Calculated properties

Ag1 Co2 Nb1 Ni2 [Imm2] by r2SCAN meta-GGA (remark: doubtful) => local orbital moment on the most magnetic species 0.077 Bohr magnetons, mixing energy relative to NbCo$_{4}$Ag and NbNi$_{4}$Ag in the F-43m structure 32.28 meV atom⁻¹
Ag3 Te1 [P6$_{3}$/mmc], (0001) surface, t$_{film}$ = 7.1 Å by HSE06 hybrid DFT (remark: doubtful) => electron work function 4.06 eV
B2 O6 U1 [C2], two-dimensional structure, 3 layers thick by HSE06+D3(BJ) => calculated smallest valence-to-conduction band gap at the same k-point 4.721 eV
Fe1 Sc1 Si1 [P4/nmm], (100) surface, t$_{film}$ = 11.7 Å by rMS-RPBEl (remark: doubtful: it includes the strain energy of another functional's geometry) => surface energy σ 2.01 J/m²
C1 Ga1 Mn1 Mo1 [P6$_{3}$mc], V$_\text{Mo}^{0}$ center, 32-atom supercell, referenced to the pure elements by PET-OMat-S (machine-learned potential) => defect formation energy 1.67 eV
S1 Sb2 Sc2 Te5, two-dimensional structure by HSE06 hybrid DFT (remark: doubtful) => E$_{vac}$ − E$_{VBM}$ 5.46 eV
Fe6 Ge2 Mn3 Si1 [Immm] by DFT (PBEsol) => net magnetization 0.75 μ_B/atom
LuHCl [R-3m] by optPBE-vdW => N(E) within ~0.2 eV of E$_{F}$ 0.144 states/eV per atom
Ir8 Nb1 [I4/mmm], V$_\text{Ir}^{0}$ center (next to 10 Ir and 2 Nb), 27 atoms/cell by r2SCAN meta-GGA => mean outward relaxation of the nearest neighbours around the defect -0.004 Å, greatest distance moved by any host atom 0.052 Å
Pt2 S1 Se7 Sn2 [Cm], two-dimensional structure, thickness 1 layer by r2SCAN meta-GGA (remark: doubtful: it includes the strain energy of another functional's geometry) => formation enthalpy -0.44 eV per atom
CaZnSbH [R3m], (11-20) surface, 4.3 Å film by HSE06 hybrid DFT => calculated band gap 2.39 eV
Al1 Si1 Y1 [I4$_{1}$md] by DFT-LDA => formation enthalpy -0.68 eV per atom
delafossite ScCuO$_{2}$ [R-3m], Ta$_\text{Cu}$ center, sublattice concentration 1/7 by DFT-LDA => calculated E$_{LUMO}$ − E$_{HOMO}$ 0.170 eV
Al1 In4 P1 Sb4 [Imm2], (100) surface, t$_{film}$ = 8.9 Å by DFT (PBEsol) => surface energy σ 0.44 J/m²
Mo4 S8 Se2 Ti1, Fe$_\text{Mo}$ center (site 2 of 4) in a sheet, sublattice concentration 1/8 by HSE06 hybrid DFT => calculated largest energy gap near the Fermi level 0.453 eV, calculated E$_{LUMO}$ − E$_{HOMO}$ 0.429 eV
Mg2NbPd3 [P4/mmm], (110) surface, 4.1 Å film by DFT (PBEsol) => electron work function 4.14 eV
Mo1 Nb1 W3 [Fmm2], (010) surface, t$_{film}$ = 4.5 Å by DFT (PBEsol) => electron work function 4.65 eV
S4 Se4 Sn3 V1 [P2/m] by r2SCAN meta-GGA => N(E) within ~0.4 eV of E$_{F}$ 0.269 states/eV per atom, DOS spin polarization near E$_{F}$ 48.07 %, largest local spin magnetic moment μ$_{spin}$ 1.263 Bohr magnetons
ZrRuP [P31m], neutral Zr vacancy, 27-atom cell, from the pure elements by DFT (PBEsol) => defect formation energy 3.38 eV
Au1 Sb4 Sn5 [I4/mmm], (100) surface, t$_{film}$ = 8.5 Å by DFT (PBEsol) => electron work function 4.67 eV
As1 Au2 Bi1 Cs4 [Amm2], Sb$_\text{Bi}$ center, sublattice concentration 1/4 by LC-ωPBE => calculated largest energy gap near the Fermi level 5.971 eV, calculated E$_{LUMO}$ − E$_{HOMO}$ 5.971 eV
Ca3 Mg4 [I4/mmm], (110) surface, t$_{film}$ = 7.9 Å by vdW-DF-cx (remark: doubtful: it includes the strain energy of another functional's geometry) => surface energy σ 0.80 J/m²
Ca2 Nb3 Ru6 Ta1 [I4mm] by DFT (PBEsol) => compression modulus 152 GPa
In1 N1 Ti3 [C2/m], (010) surface, t$_{film}$ = 8.3 Å by r2SCAN meta-GGA => mean NN distance 2.201 Å, film thickness measured between the outermost atomic centers 6.653 Å, minimum atomic pair distance r$_{min}$ 1.994 Å